Compound  Symmetry  Case  Theory  Remark  Result
hydroxylated monoclinic HfO2(-111), with 2.3 terminal OH and 2.3 bridging OH per nm²  -  band of the Hf-F stretch of F bonded to Hf and Mo (3 modes per cell) at the reacting site after the step O-H* + MoF6 → O-MoF5* + HF, 1.3 nm² cell  PBEsol  such values missed their lab check in r2SCAN+rVV10; other bonds also changed, which the equation doesn't show; the product may have lower forms; less sure, as it couples to atoms that were held  ω_harm (intensity-weighted mean) 458 1/cm
non-crystalline Y2Si2O7  -  one H2O molecule, at one cell's bottleneck, in a ring of 3 Y, 3 Si and 6 O atoms, centred 1.95 Å from the nearest atom of the undisturbed glass, closest contact H to O 1.47 Å  transition-state theory on r2SCAN+rVV10  not checked against measurements; a learned potential made the glass; for the intact gas, which may also react with the glass; a lower path may be missing; uncertain by an order of magnitude or more; a real film may be far more permeable  log10(P in mol/m/s/Pa) for the given cell, dilute-gas regime, 200 °C -26.4; log10(P in mol/m/s/Pa) for the given cell, dilute-gas regime, 400 °C -23.4; log10(P in mol/m/s/Pa) for the given cell, dilute-gas regime, 900 °C -20.2
clean Cu2O(111)  -  1.24 nm² cell  HSE06//r2SCAN+rVV10  -  valence band maximum of the slab's upper half relative to vacuum -5.82 eV; vacuum-referenced CBM projected on the upper half of the slab -3.77 eV
Br-covered W(110) (3.5 Br atoms per nm² on the terrace)  -  etch step *WBr4 + *Br → WBr5(g) (the W is an adatom, and takes Br from the terrace), 1.13 nm² cell  r2SCAN+rVV10  other bonds change too; the open-shell product is less sure  zero-point correction to the reaction energy to the separated products -0.02 eV
the reaction CH2C(CH2)NH* → CH2C(CH2)N* + H* on Al/Cu-terminated η2-CuAl(001) (axes b < c < a)  -  -  optB88-vdW//rev-vdW-DF2  not checked against measurements  reaction energy relative to isolated adsorbed species, without coadsorbate interactions 0.29 eV
clean rutile GeO2 (110) surface  -  ordered monolayer of the thiol C18H38S (R-SH → RS* + H*, R = octadecyl, H* on a surface anion)  BEEF-vdW on rev-vdW-DF2 geometries  not checked against measurements; sensitive to the slab's thickness; a small difference, which magnifies errors; at one density or more, not every molecule is bonded to the surface; at one density or more, protons moved, so the layer isn't quite the equation's product  grafting energy per additional molecule between grafting densities of 3.74 and 4.20 nm⁻² (negative = favourable) -2.8 eV
hydroxylated (0001) slab of wurtzite ZnO (bridging OH: 5.6 nm⁻²)  -  C atom (in C4H13N2OSn; bonded to 3 H and N; one of 4 alike) of the adsorbed product of the step O-Sn(NMe2)3* + H2O → O-Sn(NMe2)2(OH)* + HNMe2 (earlier: Sn(NMe2)4 binds at O-H and loses NMe2 as HNMe2), coverage 0.92 per nm²  HSE06 ΔSCF on r2SCAN+rVV10 geometries  not checked against measurements; the slab has an unscreened polarization field; the product may have lower forms  C 1s CLS w.r.t. C coordinated to 3 H and 1 N in a free Sn(NMe2)4 molecule -2.26 eV
freestanding (112)-oriented tetragonal Hf0.5Zr0.5O2 (P42/nmc) thin film with a thickness of 8 cation layers  -  indexed on a 3.6 × 3.6 × 5.2 Å cell, Hf and Zr in alternate planes, with 1 × (O replaced by NH) on each face per 37 Å² cell  HSE06 on r2SCAN+rVV10 geometries  not checked against measurements; it may have no barrier to the lower form; sensitive to the arrangement of H; only metastable  absolute difference in E_vac between the top and bottom surfaces 0.00 eV
Ni2Si  Pnma  Pt migration by the vacancy mechanism, on Ni's site, paired with a vacancy of Ni, axes b < a < c  RPBE on r2SCAN geometries  not checked against measurements  impurity–vacancy binding energy (positive if attractive) 0.21 eV
the reaction CH3C(CH3)CH3* → CH3C(CH2)CH3* + H* on Al/Ru-terminated RuAl(110)  -  -  optB88-vdW//rev-vdW-DF2  the same calculation in rev-vdW-DF2 missed its lab check  ETS − EIS, with the adsorbed reactant as initial state 0.03 eV
bare α-quartz SiO2(0001), closed by siloxane bridges  -  band of the antisymmetric Si-O stretch of O bonded to two Si (one mode per cell) at the reacting site after the step SiMe3(NMe2) → SiMe3* + NMe2*, 1.4 nm² cell  PBEsol  not checked against measurements; the product may have lower forms  infrared intensity I⊥ (per cell, field perpendicular to the surface plane) 180 km/mol
splitting of surface-bound RhCl3 into surface-bound RhCl2 and Cl on the Al/Rh-terminated (110) face of RhAl already carrying 3.0 CH3CH(CH2)CH3 adsorbates per square nanometer  -  1.01 nm² cell  harmonic transition-state theory on RPBE//rev-vdW-DF2  the layer rearranges into a higher form than its reference, and a lower one may exist; may be too fast, as any rise to the separated fragments isn't counted  log10 of the reactive sticking coefficient at 300 °C, neglecting site blocking by the layer 0.0
amorphous HfO2/monolayer WS2 stack  -  O atom (bonded to 3 Hf at 1.97 to 2.20 Å; 2.1 Å from the defect's centre; 3.3 Å into the amorphous HfO2 from the interface) at an O vacancy (charge 0; 4.2 Å into the amorphous HfO2 from the interface) in a stack  HSE06 on HSE06+D3(BJ) geometries  one small model of the interface  ground-state IAO charge of O -0.74 e
polar orthorhombic (Pca21) HfO2 with Y on 12.5% of the cation sites and Mo on 6.25% of the cation sites  -  stress-free, one quasi-random Hf26Y4Mo2O64 cell, uniform polarization reversal through the tetragonal structure  HSE06 on r2SCAN+rVV10 geometries  not checked against measurements; probably an upper bound  energy barrier to polarisation reversal, ΔEb 26.7 meV per formula unit
regular Si atom (as a self-trapping site) near the interface of SiO2 on Si(001)  -  4.0 Å into the amorphous SiO2 from interface 2, at a site bonded to 4 O, Fermi level at the VBM of Si  r2SCAN  one site in one model; not checked against measurements  formation energy of the 0 charge state from the as-built neutral site 0.00 eV
amorphous In-Ga-Zn oxide (In:Ga:Zn = 4:1:1)  -  O atom (bonded to 1 In, 1 Ga and 1 Zn; to 2 In and 1 Ga without the defect; 4.00 Å from the defect) at an O vacancy with one H 3.6 Å away (charge -1; as H on metal; the missing O was bonded to 2 In, 1 Ga and 1 Zn; the metals nearest to the vacant site are Zn at 1.8 Å, In at 1.8 Å, Zn at 2.5 Å, In at 2.7 Å and In at 3.5 Å)  r2SCAN  such values missed their lab check; a learned potential made the glass; it may ionize in a larger cell; metals trap two of the electrons, and in HSE06 such forms are almost never as stable as charge +1  ¹⁷O quadrupolar coupling constant C_Q 4.93 MHz; asymmetry parameter of the nuclear quadrupole interaction 0.53
C1 Nb1  Fm-3m, #225  indium diffusing by the vacancy mechanism, on C's site, paired with a vacancy of C  r2SCAN  -  Bader charge of In in the lowest-energy configuration -0.38 e; magnetic moment of In in the lowest-energy state 0 Bohr magnetons; ΔV_rel (ground state) 17.3 Å³; minimum In-Nb distance in the ground state 2.52 Å; minimum In-C distance in the ground state 3.16 Å
rock-salt PbSe  Fm-3m  interstitial Ru  r2SCAN+rVV10 with HSE06 band edges  a lower state may be missing; this method missed its lab check  lowest charge state that is stable 0.00 e
HfC  Fm-3m  in tension along [111], other stresses relaxed  r2SCAN  -  volume change at 1% tensile strain 0.6 %; volume change at 2.5% tensile strain 1.5 %; volume change at 5% tensile strain 3.2 %; volume change at 7.5% tensile strain 4.9 %; volume change at 10% tensile strain 6.7 %; volume change at 12.5% tensile strain 8.5 %
gas-phase reaction TaH(CH3)3Cl + H2 → TaH2(CH3)3 + HCl  -  -  ωB97X-D3(BJ)  -  length of the newly formed Ta–H bond in the first product 1.77 Å; Mayer's bond order for the new tantalum-hydrogen bond in the first-listed product 0.97; Ta Hirshfeld charge (first product) 0.64 e; newly formed H–Cl bond distance in product 2 1.28 Å; Mayer bond order of the new H-Cl bond in the second product 0.99
Si(111), with one Cl on each top Si atom  -  recoil ejection of Cl from the surface, kick 50° from the outward normal at a random open azimuth to the Cl atom, which has 1 Cl-Si bond to the surface and is outermost, 1.15 nm² cell at 0 K, one trajectory after a recoil of 6.139 eV  r2SCAN molecular dynamics  -  instantaneous Ek of Cl in the surface-normal direction at 16.07 fs 1.44 eV; instantaneous Ek of Cl in the surface-normal direction at 39.5 fs 0.53 eV; instantaneous Ek of Cl in the surface-normal direction at 69.51 fs 0.53 eV; instantaneous Ek of Cl in the surface-normal direction at 100.42 fs 0.54 eV; instantaneous Ek of Cl in the surface-normal direction at 128.14 fs 0.52 eV; instantaneous Ek of Cl in the surface-normal direction at 155.96 fs 0.49 eV
tetragonal BaTiO3  P4mm, #99  tungsten interstitial  HSE06  the perfect host is probably unstable at 0 K; the guest may have taken a host atom's site; this charge state isn't settled  closest tungsten–oxygen distance, charge state 0 2.05 Å
Ir adatom on single-layer 1T-HfSe2  -  -  transition-state theory on r2SCAN+rVV10  this method missed its lab check on barriers; may depend on the cell and k-mesh; the prefactor is assumed, and may be tenfold off  hop frequency per pathway in the easiest direction at 25 °C 620000 s⁻¹; hop frequency per pathway in the easiest direction at 100 °C 2e+07 s⁻¹; hop frequency per pathway in the easiest direction at 250 °C 1.1e+09 s⁻¹; hop frequency per pathway in the easiest direction at 400 °C 1.1e+10 s⁻¹
the gas-phase ion-pair formation e⁻ + LaCp2(SiH3) → LaCp(SiH3)⁺ (rearranged) + Cp⁻ + e⁻  -  -  PBE0-D3(BJ)//ωB97X-D3(BJ)  not checked against measurements  thermochemical threshold at 0 K 7.49 eV
hydroxylated alpha-Al2O3 (0001) carrying 15.3 × 10¹⁴ bridging OH/cm²  -  band of the bend of CH bonded to two C and Ru (mixed with the skeletal bend at CH bonded to two C and Ru; the 5th highest in wavenumber of 7 such; 3 modes per cell) at the reacting site after the step Ru(chd)(CO)3 → Ru(chd)(CO)2* + CO (chd = 1,3-cyclohexadiene), 1.4 nm² cell  PBEsol  such values missed their lab check in r2SCAN+rVV10; the product may have lower forms  ω_harm (intensity-weighted mean) 987 1/cm
amorphous HfSiO4  -  reaction Si-O + NH3 → Si-NH2 + H-O of one molecule with one Si-O bond, at one 1.6 Å bond picked for a low transition state, with the attacked Si bonded to 4 O, and the leaving O to 2 Si at an angle of 130° to the bond  r2SCAN on r2SCAN+rVV10 geometries  barely checked against measurements; a learned potential made the glass; probably about 0.2 eV too low, to judge by coupled cluster on molecules; the search is unsure in glasses with a metal; the attacked bond doesn't fully break  reaction barrier measured from the free molecule and the empty glass 0.53 eV
amorphous InGaO_x (In/Ga = 1/5)  -  In atom (neighbours O at 2.04, 2.09, 2.11, 2.13 and 2.24 Å; nearest metal Ga at 2.90 Å; 3.34 Å from the defect) at an O vacancy with one H 3.9 Å away (charge 0; as H on metal; the missing O was bonded to 1 In and 2 Ga; the metals nearest to the vacant site are Ga at 1.8 Å, In at 1.8 Å, Ga at 2.3 Å, In at 3.3 Å and Ga at 3.5 Å)  r2SCAN  not checked against measurements; a learned potential made the glass; this method's Ga and In couplings were 30 to 70% too small in two measured radicals; the isotropic part lacks core polarization; this form is never the stable one in HSE06  isotropic hyperfine interaction with the indium-115 nucleus -39.9 MHz; smallest-magnitude principal value of the ¹¹⁵In hyperfine tensor -39.0 MHz; principal ¹¹⁵In hyperfine coupling constant of intermediate magnitude -39.7 MHz; largest-magnitude principal value of the ¹¹⁵In hyperfine tensor -41.1 MHz
Pd diffusion along the Σ7 (21-30)[0001] symmetric tilt grain boundary in hcp Ru  -  -  PBEsol  the same calculation in r2SCAN missed its lab check  E_seg relative to the most stable bulk Ru site (negative = bound) -0.76 eV
SiH3SiHSiH3 on the CH3-modified NbSi2(10-12) slab (silicon termination, initial CH3 surface density 7.8 per nm²)  -  1.53 nm² cell  rev-vdW-DF2  the surface itself rearranges; the layer rearranges into a higher form than its reference, and a lower one may exist; an adsorbed state may be short-lived; may include a further rebuilding of the surface  shortest adsorbate-to-substrate Si–Nb bond distance 2.69 Å; shortest adsorbate-to-substrate H–Nb bond distance 2.17 Å; largest Si-H bond length inside the adsorbate 1.57 Å; longest Si–Si bond in the adsorbed species 2.39 Å
SiH3SiH2SiH2 adsorbed on Si-terminated CoSi2(111) precovered with 3.4 (EtCp) per nm²  -  1.49 nm² cell  RPBE//rev-vdW-DF2  the same calculation in rev-vdW-DF2 missed its lab check on clean surfaces; the layer has a lower arrangement that the search missed  E_form using SiH4 gas and H2 gas as references 1.59 eV
Al8SbAs7  F-43m  P on Al's site, an ordered alloy, on the 16e site with 3 As + 1 Sb neighbours at a mean 2.49 Å  HSE06  -  highest stable charge state 2 e; lowest charge state that is stable 0.00 e
bare cubic TaN(100)  -  recoil ejection of N from the surface, kick 50° from the outward normal at a random open azimuth to the N atom, which has 5 N-Ta bonds to the surface and is outermost, 0.77 nm² cell at 0 K, one trajectory after a recoil of 11.22 eV  r2SCAN molecular dynamics  -  displacement of N along the outward surface normal after 74.46 fs 3.51 Å